Computed values

Within r2SCAN-D4/SMD//B3LYP-D4, the aqueous reaction H3PO4 + Y(OH)2(OSi(OH)3)(H2O) → Y(OH)2(OP(O)(OH)2)(H2O) + Si(OH)4 (undissociated molecules at 1 mol/L in pure water, no explicit solvent) (remark: checked against only a few measurements) is found to have a ΔrG(25 °C) of -51.4 kJ mol⁻¹.

the gas-phase ion-pair formation e⁻ + Ta(NEt2) → Ta⁻ + NEt2⁺ (rearranged) + e⁻ was studied in CCSD(T)//ωB97X-D3(BJ) (remark: not checked against measurements; an atom's spin-orbit lowering may be too small), where its thermochemical reaction threshold ΔE(0 K) equals 8.67 eV.